DFT results

Task: estimate the GGA-PBEsol result for a sheet of SnHgSe2.
Answer: average in-plane Young's modulus Y2D 25.81 N/m

Task: estimate the WC result for a two-dimensional (2D) nanosheet of MoSeTe.
Answer: average in-plane Young's modulus Y2D 96.96 N/m

Q: What does r2SCAN meta-GGA give for a two-dimensional (2D) nanosheet of AlB3N2P2?
A: The average in-plane Young's modulus Y2D is 188.9 N/m.

Q: What does r2SCAN meta-GGA give for a two-dimensional (2D) nanosheet of SbTeCl?
A: The average in-plane Young's modulus Y2D is 33.16 N/m.

Q: What does SevenNet-0 (machine-learned potential) give for a two-dimensional (2D) nanosheet of ordered InTe0.5Se0.5?
A: The average in-plane Young's modulus Y2D is 32.85 N/m.

Q: What does DFT-LDA give for a sheet of YTeCl?
A: The average in-plane Young's modulus Y2D is 36.27 N/m.

Q: What does r2SCAN meta-GGA give for a sheet of BiTeCl?
A: The average in-plane Young's modulus Y2D is 30.61 N/m.

Task: estimate the DFT-LDA result for a two-dimensional (2D) nanosheet of SnS2.
Answer: average in-plane Young's modulus Y2D 73.43 N/m

Q: What does GGA-PBEsol give for a two-dimensional (2D) nanosheet of NpTeO5?
A: The average in-plane Young's modulus Y2D is 61.25 N/m and the maximum local spin moment is 0.776 μB.

Q: What does GGA-PBEsol give for a two-dimensional (2D) nanosheet of BiOCl?
A: The average in-plane Young's modulus Y2D is 90.65 N/m.

Q: What does r2SCAN meta-GGA give for a two-dimensional (2D) nanosheet of ordered AlTe0.5Se0.5?
A: The average in-plane Young's modulus Y2D is 68.14 N/m.

Task: estimate the DFT-LDA result for a two-dimensional (2D) nanosheet of CdBr2.
Answer: average in-plane Young's modulus Y2D 28.36 N/m